Task: estimate the RPBE//rev-vdW-DF2 result for SiH3SiH2 on Si-terminated C54 TiSi2(111) with preadsorbed C6H6 (1.7 nm⁻²) (A = 1.82 nm²) (remark: the same calculation in rev-vdW-DF2 missed its lab check on clean surfaces; the clean surface's cell may differ in width).
Answer: change in E_ads with respect to the pristine surface (positive = less strongly bound) 0.18 eV

Q: What does HSE06 (partly with r2SCAN force constants) + T-matrix and Boltzmann transport give for W_i in cubic BN [F-43m] (neutral point defects, number density 1·10²⁰ cm⁻³) (remark: the same calculation in r2SCAN missed its lab check; from a small supercell, whose images affect the defect strongly)?
A: The lattice thermal conductivity κL at room temperature with the defect modeled as a massless force-constant perturbation is 238 W/m-K.